compound & system & functional & closest Cr-Mo separation at the solute atom [Å] & Bader partial charge of the Cr impurity atom [e] & magnetic moment of the Cr solute (Hirshfeld) [μ_B] & Voronoi atomic volume of segregated Cr [Å3] \\
\hline
Cr at the Σ19 (116)[1-10] symmetric tilt grain boundary in bcc Mo & most stable site, one solute atom per 0.61 nm² & r²SCAN & 2.44 & 0.00 & 0.00 & 13.4 \\